amorphous InGaZnO4 of low density (5.24 g/cm³), O atom (bonded to 2 Ga and 1 Zn at 1.81 to 2.01 Å), defect-free, quenched sample 5
functional: HSE06 on r2SCAN geometries
remark: such values missed their lab check; a learned potential made the glass
quadrupole coupling C_Q of ¹⁷O: 4.53 MHz

amorphous 4:2:3 indium-gallium-zinc oxide, O atom (of a hydroxyl; neighbours Zn at 1.98 Å (which has 4 O), Zn at 2.05 Å (4 O), Zn at 2.06 Å (4 O); H at 0.989 Å; 0.99 Å from the defect) at interstitial H (charge +1; as a hydroxyl; nearest metals Zn at 2.3 Å, Zn at 2.4 Å, Zn at 2.8 Å, In at 2.9 Å and Zn at 2.9 Å)
functional: LAK on r2SCAN geometries
remark: such values missed their lab check; a learned potential made the glass
quadrupole coupling C_Q of ¹⁷O: -5.52 MHz
field-gradient asymmetry η: 0.61